NbP2 (Cmc21) | r2SCAN, with independent particles | extinction coefficient κ of the film at a wavelength of 365 nm: 2.33 | film n at 365 nm: 3.60
Zn3Ru8Te19 (Cmc2_1) | r2SCAN+rVV10 with the gap of HSE06, with independent particles | extinction coefficient κ of the film at a wavelength of 365 nm: 2.31 | film n at 365 nm: 4.23
YGaGe (Cmcm) | r2SCAN, with independent particles | extinction coefficient κ of the film at a wavelength of 365 nm: 3.26 | film n at 365 nm: 2.33
Hf3W2Si3B (P6_3/mcm) | r2SCAN, with independent particles | extinction coefficient κ of the film at a wavelength of 365 nm: 2.54 | film n at 365 nm: 2.84
Ni4Ru2Rh (I4/mmm) | r2SCAN, with independent particles | extinction coefficient κ of the film at a wavelength of 365 nm: 4.08 | film n at 365 nm: 1.50
HgCdAs2P2 (C2) | r2SCAN+rVV10 with the gap of HSE06, with independent particles | extinction coefficient κ of the film at a wavelength of 365 nm: 2.66 | film n at 365 nm: 3.83
InGa2AlBi2Sb2 (Fmm2) | r2SCAN, with independent particles | extinction coefficient κ of the film at a wavelength of 365 nm: 2.71 | film n at 365 nm: 3.92
Zr2RhIrGeTe (Pmm2) | r2SCAN with the gap of HSE06, with independent particles | extinction coefficient κ of the film at a wavelength of 365 nm: 2.82 | film n at 365 nm: 4.39